{"compound": "low-density amorphous InGaZnO4 (5.53 g/cm³)", "system": "Zn atom (neighbours O at 1.88, 1.88, 1.95 and 2.03 Å; nearest metal In at 2.96 Å; 3.88 Å from the defect) at interstitial H (charge +1; as a hydroxyl; nearest metals Zn at 2.4 Å, In at 2.6 Å, In at 2.7 Å, Ga at 2.9 Å and In at 3.4 Å)", "method": "LAK on r²SCAN geometries", "remark": "such values missed their lab check; a learned potential made the glass; includes a lasting rearrangement of the glass", "quadrupole coupling C_Q of ⁶⁷Zn [MHz]": 24.9, "field-gradient asymmetry η": 0.60}